compound; space group; system; theory; quadrupole coupling eQVzz/h of ¹⁷O [MHz]; net spin on the atom (in its Voronoi cell) [electrons]
wurtzite ZnO; No. 186; rhenium substitutional on zinc (Re_Zn), charge +3, spin 1, about C3v symmetry, nucleus: O with 1 Re at 2.00 Å and 3 Zn at 2.09 Å, 2.0 Å from the atom with the most spin; r2SCAN on HSE06 geometries; -2.44; 0.127